Computed values

BaCePt2As2 [P-3m1]; r2SCAN; volume 23.9 Å³/atom
Ti5Sn3Se [#193]; r2SCAN; volume 18.4 Å³/atom
NiPt2 [#141]; r2SCAN; volume 13.9 Å³/atom
Rb2NaPbCl5 [#36]; r²SCAN+rVV10; volume 29.9 Å³/atom
TaNbVW [#47]; r2SCAN; volume 16.6 Å³/atom
C8H8N2O2S4Zn [#2]; r²SCAN+rVV10; volume 12.0 Å³/atom
LaCu2Al9 [#141]; r2SCAN; volume 16.8 Å³/atom
Hf3TaMn8 [#1]; r2SCAN; volume 15.5 Å³/atom